Computed values

When P substituting for Se (site 3 of 3) in ZrSn2Se6 in P-3m1 (1 in 24) is calculated with HSE06+D3(BJ) (remark: doubtful: it includes the strain energy of another functional's geometry), the substitution energy is 2.3 eV.
When a Sb-for-Bi substitution (SbBi) in orthorhombic K2AgBi in Cmcm, orthorhombic (1 of 8 replaced) is calculated with r²SCAN, the a is 10.61 Å, the lattice parameter b is 8.474 Å, the c lattice constant is 6.348 Å, the average of the 2 shortest interatomic distances from the doping site is 2.706 Å and the volume change per atom is -0.555 %.
When Y15ScSi16 in Fmm2 is calculated with r2SCAN+D3(BJ)-ATM, the DOS near EF (about ±0.4 eV) is 0.488 states/eV per atom.
When a (11-20)-oriented slab of Ni2CuIn2 (ca. 8 Å thick, in the ordered crystal's own setting, outermost In sites occupied by Sn) is calculated with GGA-PBEsol, the mean NN distance is 2.486 Å, the thickness between the outermost atoms is 6.861 Å and the first-neighbor distance from a substitutional site to the film's host atoms is 2.482 Å.